DFT results

Q: What does HSE06 give for rhombohedral Mo₂Ra₃O₉ (space group R3̄c, No. 167)?
A: The formation energy is -2.5 eV per atom.

Task: estimate the r2SCAN result for rhombohedral Hf₄CsN₅ (space group R3̄m, No. 166).
Answer: formation energy -1.6 eV per atom

Q: What does r2SCAN give for monoclinic MoTi₈C₆Sb₂ (space group Cm, No. 8)?
A: The formation energy is -0.8 eV per atom.

Q: What does r2SCAN give for orthorhombic WBaS₄ (space group Pnma, No. 62)?
A: The formation energy is -1.3 eV per atom.